DFT results

Calculations on a (100) slab of tetragonal ZnCu2Sc2 in P4/mbm, #127 (3.5 Å thick) with r²SCAN yield a N(E) within ~0.2 eV of E_F of 0.715 states/eV per atom.
Calculations on a neutral Si vacancy (site 6 of 6) in SnSi3C2Ge2 in Pm (32-atom cell) with HLE17 yield a N(E) within ~0.4 eV of E_F of 0.128 states/eV per atom.